DFT results

At the r2SCAN, with the LDA for the positron level, Zr3N (R-3c, #167) shows a perfect-crystal positron annihilation lifetime of 159 ps.
At the r2SCAN+rVV10 level, Sr2Pd3In (R-3m, #166) shows a ΔE_f of -0.67 eV atom⁻¹.
According to r2SCAN, Ca16Al24Cr3WO64 (I-4, #82) has a calculated E_gap of 2.84 eV.
At the PBEsol level, YTa63N64 (Fm-3m, #225) shows a volume per atom of 10.6 A^3/atom.
At the HSE06 level, SrZrGeO5 (C2/c, #15) shows a calculated E_gap of 5.52 eV.
According to r2SCAN, Bi2RuO6 (P4_2/mnm, #136) has a ΔE_f of -1.10 eV atom⁻¹.
At the r2SCAN level, Ta5Ga3 (I4/mcm, #140) shows a volume per atom of 16.6 A^3/atom.
At the r2SCAN level, LiAg2Sn (P6_3/mmc, #194) shows a density of 7.48 g/cm^3, a decomposition energy (negative if stable) of 28 meV atom⁻¹, an atomization energy per atom of 2.82 eV atom⁻¹ and a DOS at E_F of 0.22 per eV per atom.